Computed values

Crystal, Symmetry, System, Theory, Remark, Result
NaPbIrH₆, No. 156, -, PBEsol+SOC, doubtful: it includes the strain energy of another functional's geometry, formation enthalpy -0.1 eV atom⁻¹
YPd₅Ga, No. 123, -, hybrid DFT (HSE06), -, mean atomic volume 17 Å³ per atom
SiGe₇, No. 115, pressurized to 8 GPa, DFT (LDA), without LO-TO splitting, highest-frequency Γ mode without LO–TO splitting 431 cm⁻¹
GeSn₄C, No. 8, -, DFT (r2SCAN), -, formation enthalpy 0.4 eV atom⁻¹